DFT results

Calculations on Sr2Zn3Cd5 in P-4m2 with BEEF-vdW yield a density of electronic states g(E) within roughly 0.2 eV on either side of the Fermi level of 0.610 states/eV per atom.

Calculations on NaRa2ReO6 in Fm-3m with DFT (PBEsol) yield a formation enthalpy of -2.32 eV/atom.